Calculated properties

Within r2SCAN, BAs (F-43m) at a substitutional C doping level of 5.7×10²⁰ cm⁻³ (As-site dopant fraction x = 1.56%) (periodic neutral impurities, r2SCAN lattice of the undoped host, spin-orbit coupling neglected) (remark: not checked against measurements) is found to have a number of mobile holes per impurity atom of 1. Within ωB97M-V/C-PCM//B3LYP-D4, aqueous etching of the Si-C bond of SiF$_{3}$-CH$_{2}$SiH$_{3}$, a cluster model of SiC or SiCO, by a pair of HF molecules (extra explicit H2O: 3, etchant: 1 mol/L, preassociated, mechanism: associative) (remark: this method missed its lab check) is found to have a ΔG$_{RC}$ relative to isolated reactants (T = 25 °C) of 37.4 kJ/mol, a Gibbs free energy difference ΔG at 25 °C of transition state 1 (Si-F formation accompanied by H transfer) with respect to the sum of the isolated reactants of 53.7 kJ/mol, a Gibbs free energy change for forming the intermediate adduct from the separated reactants at 25 °C of 45.4 kJ/mol, a relative Gibbs free energy of transition state 2 vs. separated reactants, Si–F bond forming, Si–C bond breaking and H transfer, at 25 °C of 155.1 kJ/mol and a relative Gibbs energy of the post-reaction complex (25 °C, separated reactants as zero) of -68.8 kJ/mol. the gas-phase ligand exchange Ru(CH3)Cp(CO)2 + SiH3N(CH3)2 → Ru(N(CH3)2)Cp(CO)2 + SiH3CH3 was studied in r²SCAN-D4//ωB97X-D3(BJ) (remark: not checked against measurements), where its activation enthalpy at 298 K relative to the separated reactants on the singlet surface equals 228.4 kJ/mol. An O atom (bonded to 4 Ga; 3.53 Å from the defect) at interstitial H (charge +1; as a hydroxyl; nearest metals Ga at 2.3 Å, Ga at 2.6 Å, Ga at 2.8 Å, Ga at 2.8 Å and Ga at 2.8 Å) in amorphous In-Ga mixed oxide with a molar In-to-Ga ratio of 1:5 was studied in HSE06 on r²SCAN geometries (remark: such values missed their lab check; a learned potential made the glass), where its C_Q (e²qQ/h) of ¹⁷O equals -4.72 MHz. α-In$_{2}$Se$_{3}$-type monolayer In$_{2}$Se$_{2}$Te (Se-In-Te-In-Se, bottom to top) (coherent polarization switching at fixed lattice, from fourfold-coordinated metal at the bottom and sixfold at the top, s = path length over all atoms) was studied in r²SCAN+rVV10 (remark: not checked against measurements), where its relative energy at s = 0.29 Å equals 1.9 meV per 5-atom cell, its relative energy at s = 0.57 Å equals 6.0 meV per 5-atom cell, its relative energy at s = 0.87 Å equals 9.6 meV per 5-atom cell, its relative energy at s = 1.12 Å equals 10.4 meV per 5-atom cell, its relative energy at s = 1.46 Å equals 5.1 meV per 5-atom cell and its relative energy at s = 1.76 Å equals -7.7 meV per 5-atom cell. the reaction Ge(GeH$_{3}$)(OH)$_{2}$-GeH$_{3}$ + HF$_{2}$⁻ (Ge-Ge cleavage, aqueous, Ge cluster model) (no additional explicit H2O molecules, 1 mol/L etchant, associative route) was studied in ωB97M-V/SMD//B3LYP-D4 (remark: this method missed its lab check; with so few waters the separated reactants lie too high, so the etchant seems too reactive), where its ΔG$_{RC}$ relative to isolated reactants (T = 25 °C) equals 4.4 kJ/mol, its Gibbs free energy of the first transition state (Ge-F bond formation) relative to the separated reactants at 25 °C equals 54.2 kJ/mol, its free energy of intermediate 1 (adduct) at 25 °C with respect to the separated reactants equals 25.0 kJ/mol, its second-intermediate free energy referenced to the free reactants (bond broken, entering group bonded to the centre, 25 °C) equals 89.8 kJ/mol, its Gibbs free energy change at 25 °C from the separated reactants to the third transition state (2 H transfers) equals 101.6 kJ/mol and its relative Gibbs energy of the post-reaction complex (25 °C, separated reactants as zero) equals -24.4 kJ/mol. the reaction Ti(CH$_{3}$)Cl$_{3}$* → Ti(CH$_{2}$)Cl$_{3}$* + H* on Al-terminated Al$_{3}$Ti(110) precovered with 7.1 CH$_{3}$ per nm² (periodic surface cell of 1.4 square nanometres) was studied in harmonic transition-state theory on RPBE//rev-vdW-DF2 (remark: the layer has a lower arrangement that the search missed; the layer rearranges into a higher form than its reference, and a lower one may exist; the search may have missed a lower arrangement of the layer; the layer is metastable; a lower path may have been missed; may be too fast, as any rise to the separated fragments isn't counted), where its common logarithm of the reaction probability per surface collision from the gas phase at 300 °C, layer blocking not included equals -34.9. Within LAK on r²SCAN geometries, SrTiO$_{3}$ in the cubic Pm-3m structure with 2.08% of the O atoms replaced by H (1.0×10²¹ cm⁻³) (periodic neutral impurities, r2SCAN lattice of the undoped host, spin-orbit coupling neglected) (remark: not checked against measurements) is found to have an electron Fermi energy (E$_{F}$ − E$_{c}$) with the donors replaced by host atoms and their electrons compensated by jellium of 0.149 eV. missing O atom with H added, near the boundary of amorphous La$_{2}$O$_{3}$ on amorphous SiO$_{2}$ (at a depth of 1.8 Å in amorphous La$_{2}$O$_{3}$ from interface 1) was studied in r2SCAN (remark: one site in one model; a metastable level in HSE06; the glass itself may hold the carrier; the passivant doesn't stay bonded at the defect; a nearby site is lower; a lower state of another sort isn't counted; includes a wider rearrangement of the stack; an unsure charge correction; the same calculation in HSE06 missed its lab check), where its E$_{t}$ − E$_{v}$ (+3/+2), a-La$_{2}$O$_{3}$ equals 3.51 eV. Within RPBE ΔSCF on r²SCAN+rVV10 geometries, a Sn atom (bonded to 4 W of the surface) of reacted SnCl4 (split into Sn (on W) and 4 × Cl (on W)) on clean W(110) surface (adsorbed at an areal density of 0.88/nm²) (remark: its lab check passed, but had no case like this; its calibration, in a metal, may not carry over; other products may be lower) is found to have a Sn 3d5/2 binding energy (referenced to the Fermi level, calibrated to one measured line) of 484.10 eV. Within HSE06, a Si vacancy near the Si/Si$_{0.75}$Ge$_{0.25}$(001) interface, with the Si pseudomorphic (2.1 Å into the Si0.75Ge0.25 from interface 1, at a site bonded to 4 Si, Fermi level at the VBM of Si0.75Ge0.25, against Si) (remark: one site in one model; not checked against measurements) is found to have a formation energy of the -2 charge state of 5.39 eV. Within r2SCAN, Zn on Hf's site near the interface of amorphous HfO2 on amorphous InGaZn4O7 (1.9 Å into the amorphous HfO2 from interface 2, at a site bonded to 8 O) (remark: one site in one model; includes a wider rearrangement of the stack; involves a charge at which the stack's own anions bond to each other; not converged with the cell's size; a charge may be bound only by the small cell; the same calculation in HSE06 missed its lab check) is found to have a defect effective U parameter centered on charge state -1 of -1.01 eV. Within transition-state theory on HSE06-D3(BJ)//r²SCAN+rVV10, the etch step *Y + *OH + HF(g) → *Y-F + H2O(g) (HF turning OH into H2O; once the site has reacted with 1 HF) on clean bixbyite Y$_{2}$O$_{3}$(111) surface (lateral cell size: 1.94 nm²) (remark: not checked against measurements; a higher saddle may lie on the way; the barrier may be largely the molecule's release from another site) is found to have a log₁₀[r(1 Torr, 600 °C)/s⁻¹] for reaction from the gas phase (r per free site) of 3.4, a log10 of the forward rate constant (s⁻¹) at 25 °C, starting from the adsorbed reactant of -5.2, a log10 of the forward rate constant (s⁻¹) at 250 °C, starting from the adsorbed reactant of 2.7 and a log10 of the forward rate constant (s⁻¹) at 600 °C, starting from the adsorbed reactant of 6.9. Al on Hf's site next to a vacancy of O in monoclinic HfO2 (P21/c) (on the O site with 4 Hf neighbours at a mean 2.20 Å, net spin 1 μB at charge 0 and 0 μB at charge -1, in a metastable form at charge 0) was studied in HISS (remark: such barriers missed their lab check, and real ones can be far lower), where its classical electron trapping barrier from configuration-coordinate potential energy curves, defect charge 0 before capture equals 0.13 eV and its Marcus barrier for conduction-band electron capture by the 0 charge state equals 0.12 eV. Within binary-encounter-Bethe (BEB) theory on Hartree-Fock orbitals with an ωB97M-V threshold, gaseous Co(CO)(NO)(N2) (name: carbonyl(dinitrogen)(nitrosyl)cobalt) (remark: not checked against measurements; its ionization threshold is unsure; spin-contaminated) is found to have an electron collisional ionisation rate coefficient in a Maxwellian plasma with kT_e = 2 eV of 4e-16 m³/s, an electron collisional ionisation rate coefficient in a Maxwellian plasma with kT_e = 3 eV of 2.2e-15 m³/s and an electron collisional ionisation rate coefficient in a Maxwellian plasma with kT_e = 5 eV of 1.2e-14 m³/s. Within PBEsol on r²SCAN geometries, an interstitial Ti solute atom in organically modified silicate glass (SiCOH) with two methyl groups to every three Si (cell average, taking the minimum-energy configuration from each cell) (remark: not checked against measurements; the glass is a bond-switching model) is found to have an ε(2+/+) − E$_{v}$ of 2.01 eV.